Computed values

wurtzite ZnS alloyed with Mg at 33.3% of the cation sites (fully relaxed Zn32Mg16S48 supercell, one special quasi-random structure) was studied in DFT-LDA (remark: the same calculation in HSE06 missed its lab check), where its calculated band-gap energy (counting any defect levels) equals 2.5 eV.
Within r2SCAN on PBEsol geometries, tin atoms randomly occupying iridium lattice sites in cubic Ir in Fm-3m (2.9 for every 100 atomic sites of the perfect crystal) is found to have a DOS at EF of 0.85 states/(eV atom).
the pre-reaction complex for the gas-phase abstraction reaction SnCl4 + SiCl3 → SnCl3 + SiCl4 (multiplicity = 2) was studied in ωB97X-D3(BJ), where its Sn-Cl bond length (bond that breaks during the reaction) equals 2.28 Å, its MBO of the Sn–Cl bond that breaks in the reaction equals 1.03, its silicon–chlorine distance for the bond that the reaction forms equals 3.47 Å and its Mayer bond order of the Si–Cl bond formed in the reaction equals 0.03.
The Y_Al–Zn_Al pair in corundum (Al2O3) (charge 0, spin 1/2, about C1 symmetry, nucleus: O with 2 Al at 1.83 to 1.90 Å, 1 Zn at 2.05 Å and 1 Y at 2.10 Å, 2.3 Å from the atom with the most spin) was studied in r2SCAN on HSE06 geometries, where its nuclear quadrupole coupling constant of ¹⁷O equals 3.57 MHz and its spin density integrated over the atom's Voronoi cell equals 0.185 electrons.
Within HSE06-D3(BJ)//r2SCAN+rVV10, the etch step *Ga + *AsH2 + HCl(g) → *Ga-Cl + AsH3(g) (HCl turning AsH2 into AsH3, with its Cl going to Ga; once the site has reacted with 2 HCl) on bare (110) surface of In0.5Ga0.5As (A_cell = 1.46 nm²) (remark: not checked against measurements; a better way to the gas may need less; includes a rearrangement after desorption; the alloy is an ordered stand-in) is found to have an E_des of the gaseous product of -0.26 eV.
Within G0W0@ωB97X-D3(BJ)//ωB97X-D3(BJ), gaseous GeMe3(OPh) (name: trimethyl(phenoxy)germane) is found to have an EB of occupied level 19 (numbered from the HOMO, degenerate levels grouped) of 19.6 eV.
Within harmonic transition-state theory on optB88-vdW//rev-vdW-DF2, Al(CH3O)Cl* → Al(CH3O)* + Cl* over the clean Al-terminated D023-ZrAl3(110) surface (remark: the same calculation in rev-vdW-DF2 missed its lab check on barriers) is found to have a decadic logarithm of the forward rate coefficient in s⁻¹ at 200 °C of 5.4, a decadic logarithm of the forward rate coefficient in s⁻¹ at 300 °C of 6.6, a decadic logarithm of the forward rate coefficient in s⁻¹ at 400 °C of 7.5 and a common logarithm of the rate constant of the back reaction in s⁻¹ per site, at 300 °C and unit coverages of 11.5.
Within PBEsol on rescaled r2SCAN geometries, a freestanding (001) thin film (t = 1.09 nm) of orthorhombic HfSi2 in Cmcm (6-layer slab at 300 K, current in the [100] direction) (remark: not checked against measurements) is found to have a ballistic conductance per unit width at E − EF = -0.2 eV of 6.24 G₀/nm, a ballistic conductance per unit width at E − EF = -0.1 eV of 5.75 G₀/nm, a ballistic conductance per unit width at E − EF = +0.1 eV of 5.37 G₀/nm and a ballistic conductance per unit width at E − EF = +0.2 eV of 4.73 G₀/nm.
SiH3(NMe2) adsorbed on a free monolayer of MoSe2 (coverage 0.66 per nm², intact) was studied in r2SCAN+rVV10, where its surface distortion energy equals 0.00 eV, its E_def(adsorbate) equals 0.01 eV, its interaction energy of adsorbate and substrate frozen in their adsorbed geometries equals -0.46 eV and its nonlocal dispersion contribution to the adsorption energy equals -0.31 eV.
Within RPBE//r2SCAN+rVV10, the reaction SbH3(g) → SbH2* + H* (dissociative adsorption; SbH2 goes to the Ga atom and H to the P atom) at two bonded surface atoms (bare Ga and bare P) on pristine (110) facet of GaP (A_cell = 1.25 nm²) (remark: not checked against measurements) is found to have an initial-state adsorption energy ΔE_ads (negative if energetically favourable) of -0.09 eV and a relative energy of the product (non-interacting reactants taken as zero) of -0.49 eV.
wurtzite AlN with Mg on 16.7% of the cation sites and Zr on 16.7% of the cation sites ((0001) film at -3% biaxial strain, one quasi-random Al32Mg8Zr8N48 cell, lowest unconstrained path found for polarization reversal in 48 formula units) was studied in HSE06 on r2SCAN+rVV10 geometries (remark: not checked against measurements), where its activation barrier for ferroelectric switching equals 65.6 meV per formula unit.
Within one-shot HSE06 on r2SCAN+rVV10 orbitals and geometries, a free-standing (-111) film of 6 cation layers cut from monoclinic (P21/c) ZrO2 (bare, doped with 2 In for Zr and 1 O vacancy per 44 Å² cell, dopants in the second cation layer) (remark: not checked against measurements; includes a move of the O vacancy to the surface; the k-mesh can miss a band edge) is found to have an IE (dopant-side face) of 6.87 eV, an E_vac − E_VBM at the far surface of 7.59 eV, an EA (surface nearest the dopants) of 2.39 eV, an EEA at the face opposite the dopant side of 3.10 eV and a calculated band-gap energy (counting any surface states) of 4.5 eV.
An O atom (bonded to 2 In and 1 Ga; 2.72 Å from the defect) at an O vacancy (charge 0; the missing O was bonded to 3 Ga; nearest metals Ga at 1.5 Å, Ga at 1.6 Å, Ga at 2.4 Å, In at 3.4 Å and Ga at 3.4 Å) in amorphous ternary oxide containing indium and gallium in a mole ratio of 1 to 1 was studied in LAK on r2SCAN geometries (remark: such values missed their lab check; a learned potential made the glass), where its ¹⁷O QCC (C_Q) equals 5.57 MHz.
Within r2SCAN+rVV10, a supported Pd_4 cluster on 1L HfS2 (1T polytype) (putative global minimum, unreacted with the surface) (remark: this method missed its lab check; rests on an intact structure that is metastable against reacting with the surface) is found to have an energy to split into supported clusters of 2 and 2 atoms of 0.09 eV.
The C_O–Nb_Hf pair in monoclinic HfO2 (charge -1, on the O site with 4 Hf at 2.14 to 2.25 Å, atom: C with 1 Nb at 1.92 Å and 3 Hf at 2.20 to 2.25 Å, part of the defect) was studied in PBEsol ΔSCF on r2SCAN geometries (remark: such values missed their lab check), where its C 1s core-level binding energy shift relative to interstitial C in charge state +4 equals -10.70 eV.
The reaction O-H* + O-Cu(acac)* → (O)2Cu* + Hacac (later ligand exchange; following O-H* + Cu(acac)2 → O-Cu(acac)* + Hacac; the grafted Cu is bonded to one O and one OH of the surface) on amorphous SiO2 with 4.1×10¹⁴ OH/cm² (in-plane supercell area 1.45 nm²) was studied in r2SCAN+rVV10 (remark: may be largely strain; one patch of a glass that a learned potential made), where its ZPE(separated products) − ZPE(initial state) equals 0.00 eV.
The band of the Mo-F stretch of F bonded to Mo (one mode per cell) at the reacting site after the step MoF6 → MoF5* + F* on bare W(110) (1.1 nm² cell) was studied in rev-vdW-DF2 (remark: not checked against measurements; the product may have lower forms), where its surface-normal component of the infrared intensity per cell equals 110 km/mol.
Within r2SCAN+rVV10, the reaction Si-H* + Zr(NMe2)4 → Si-NMe2* + ZrH(NMe2)3 (ligand's swap with surface hydrogen) on Si(100)-2×1 slab with the dangling bond of every dimer atom saturated by one H (A_cell = 1.18 nm²) is found to have a d_Si–N (newly formed bond, final state) of 1.73 Å.
Within r2SCAN+rVV10//rev-vdW-DF2, solid Os2(C5HF6N2)2(CO)6 (C5HF6N2 has SMILES FC(F)(F)c1cc(C(F)(F)F)[n-]n1) (molecular solid, P-421m, 2 f.u. per primitive cell) (remark: the same calculation in rev-vdW-DF2 missed its lab check on differences between like compounds; melting and decomposition are ignored) is found to have a log10 of the 75 °C saturation vapor pressure in Pa of -3.7, a log10 of the 125 °C saturation vapor pressure in Pa of -0.9 and a log10 of the 175 °C saturation vapor pressure in Pa of 1.2.
an interface-adjacent O vacancy for o-HfO2(100) on a-SiO2 (a-SiO2 side, 0.6 Å from interface 1, local coordination 1 Hf + 1 Si) was studied in HSE06 hybrid DFT (remark: one site in one model), where its total spin magnetic moment (q = +1) equals 1 μ_B, its shortest Si-Hf distance across the vacancy in charge state +1 equals 4.07 Å and its Hirshfeld spin on the main spin-bearing atom, Si, q = +1 equals 0.58 μ_B.
Within PW6B95-D3(BJ)//ωB97X-D3(BJ), the reactant complex of the gas-phase abstraction Al(CH3CH(CH3)O)(CH3)2 + NH2 → Al(CH3C(CH3)O)(CH3)2 + NH3 (multiplicity = 2) (remark: not checked against measurements) is found to have an enthalpy at 298 K with respect to the infinitely separated reactants of -124.8 kJ/mol.
Within r2SCAN meta-GGA, Pb on Ge's site at the Lomer edge dislocation in Ge in Fd-3m (Burgers vector 1/2⟨110⟩, line along ⟨110⟩, glide plane (001), core structure: 5/7 ring, one defect per 16.1 Å of line) (remark: this method missed its lab check in Si; the clean dislocation would itself be charged; the crystal between the cell's cores is strongly sheared) is found to have a defect–dislocation binding energy for q = 0, positive for attraction of 0.99 eV.
neutral hydrolysis in water of the Si–C linkage in SiF3–C2H5 (cluster model of a low-k film as made or after plasma exposure) (in neat water with 3 additional explicit waters, associative route) was studied in r2SCAN-D4/SMD//B3LYP-D4 (remark: this method missed its lab check; the change with temperature is unreliable), where its log10 of the pseudo-first-order Eyring rate constant per bond in s⁻¹ at 80 °C in pure water equals -7.6 and its log10 of the pseudo-first-order Eyring rate constant per bond in s⁻¹ at 160 °C in pure water equals -5.3.
An O atom (bonded to 1 In, 1 Ga and 2 Zn; 3.52 Å from the defect) at an O vacancy (charge 0; the missing O was bonded to 2 Ga and 2 Zn; nearest metals Ga at 1.3 Å, Zn at 1.8 Å, Zn at 2.0 Å, Ga at 2.4 Å and Ga at 3.2 Å) in amorphous In-Ga-Zn oxide (In:Ga:Zn = 1:2:1) was studied in r2SCAN meta-GGA (remark: such values missed their lab check; a learned potential made the glass; includes a lasting rearrangement of the glass), where its ¹⁷O QCC (C_Q) equals 2.15 MHz and its electric-field-gradient (EFG) asymmetry η equals 0.13.
The ligand transfer F* + Sn(acac)2 → acac* + SnF(acac), which hands acac to a top Sc atom (originally bonded to 5 F) on 5-coordinated surface site of ScF3 (100) (1.62 nm² slab cell) was studied in rev-vdW-DF2//r2SCAN+rVV10 (remark: r2SCAN+rVV10 missed its lab check on barriers; a higher saddle may lie on the way; a lower path may exist; the saddle covers only a later part of the step; the saddle covers only part of the step), where its reverse activation barrier relative to the adsorbed products equals 0.33 eV.
Ni_Si in 3C-SiC (3C polytype, charge -1, spin 3/2, about Td symmetry, nucleus: Ni with 4 C at 1.98 Å, part of the defect and with the most spin) was studied in HSE06 hybrid DFT (remark: transition-metal guests' couplings missed their lab check; much of the isotropic part may be the PAW potential's error; the orbital term is left out, and may be large), where its isotropic ⁶¹Ni hyperfine interaction equals 39.5 MHz.
gaseous Ni(C2Me2)(CO)3 (name: (2-butyne)tricarbonylnickel) was studied in G0W0@ωB97X-D3(BJ)//ωB97X-D3(BJ) (remark: not checked against measurements), where its EB of occupied level 13 (numbered from the HOMO, degenerate levels grouped) equals 16.1 eV, its EB of occupied level 14 (numbered from the HOMO, degenerate levels grouped) equals 16.6 eV, its EB of occupied level 15 (numbered from the HOMO, degenerate levels grouped) equals 18.7 eV, its EB of occupied level 16 (numbered from the HOMO, degenerate levels grouped) equals 18.9 eV, its EB of occupied level 17 (numbered from the HOMO, degenerate levels grouped) equals 22.4 eV and its EB of occupied level 18 (numbered from the HOMO, degenerate levels grouped) equals 24.2 eV.
Within RPBE//r2SCAN+rVV10, the etch step (*N)2(*NH)GaF → the surface without it + GaF(g) (GaF leaving; once the site has reacted with 1 HF) on bare (10-10) surface of GaN (A_cell = 0.99 nm²) (remark: not checked against measurements; a spin crossing wasn't calculated; it's only for a move to another site; the saddle may be that of another motion) is found to have a kinetic barrier of 2.99 eV, an Ea,rev (from adsorbed products) of 0.15 eV and an overall energy barrier (largest increase from any state to a subsequent one, including desorption) of 4.87 eV.
Within LAK on r2SCAN geometries, a Zn atom (bonded to 4 O; 3.88 Å from the defect) at an O vacancy with one H 2.2 Å away (charge -1; as H on metal; the missing O was bonded to 2 Ga and 1 Zn; the metals nearest to the vacant site are Ga at 1.6 Å, Ga at 1.6 Å, Zn at 2.1 Å, Ga at 3.2 Å and Zn at 3.4 Å) in InGaZnO4 (amorphous, quench rate = 3 K/ps) (remark: such values missed their lab check; a learned potential made the glass; metals trap two of the electrons, and in HSE06 such forms are almost never as stable as charge +1) is found to have a ⁶⁷Zn NMR quadrupolar coupling parameter C_Q of 36.1 MHz.
the reaction MoHCp(CO)3* → MoCp(CO)3* + H* on Mo(110) precovered with 1.7 (Cp) per nm² (slab cell with a surface area of 1.75 nm²) was studied in harmonic transition-state theory on optB88-vdW//rev-vdW-DF2 (remark: the same calculation in rev-vdW-DF2 missed its lab check on clean surfaces' barriers; an adsorbed state may be short-lived; it may split as it lands; may be too fast, as any rise to the separated fragments isn't counted), where its decadic logarithm of the forward rate coefficient in s⁻¹ at 200 °C equals 13.0, its decadic logarithm of the forward rate coefficient in s⁻¹ at 300 °C equals 13.0 and its decadic logarithm of the forward rate coefficient in s⁻¹ at 400 °C equals 13.0.
Within r2SCAN ΔSCF on HSE06 geometries, an N atom (bonded to 4 Ga at 1.92 to 1.97 Å; 3.2 Å from the defect's centre; 4.2 Å into the GaN from the interface at the Ga face (0001) of GaN) at an N vacancy (charge -1; 4.2 Å into the GaN from the interface at the Ga face (0001) of GaN) in a stack of Al0.25Ga0.75N/GaN(0001) with the Al0.25Ga0.75N coherently strained to the substrate (remark: atoms' shifts narrowly missed their lab check; one small model of the interface; the alloy is an ordered stand-in) is found to have an EB(N 1s, with defect) − EB(N 1s, same atom without defect) of -0.60 eV.
The N PKA in Si2N2O (sinoite structure, c < b < a, PKA bonded to 3 Si, 200-atom supercell, 0 K, recoil along [-0.82 0.89 1], 38° from the direction to a bonded neighbor, impact parameter 1.0 Å with the O atom 2.5 Å ahead) was studied in r2SCAN molecular dynamics, where its maximum PKA displacement at a recoil energy of 11.9 eV equals 1.28 Å, its maximum PKA displacement at a recoil energy of 14.3 eV equals 1.49 Å, its maximum PKA displacement at a recoil energy of 17.2 eV equals 1.81 Å, its maximum PKA displacement at a recoil energy of 18.8 eV equals 2.07 Å and its maximum PKA displacement at a recoil energy of 20.6 eV equals 3.61 Å.